{"compound": "PtLaSb", "space_group": "P63/mmc", "method": "r2SCAN+rVV10", "bulk modulus K [GPa]": 99}
{"compound": "Ta3AsSe3", "space_group": "P63/m", "method": "r²SCAN", "bulk modulus K [GPa]": 93}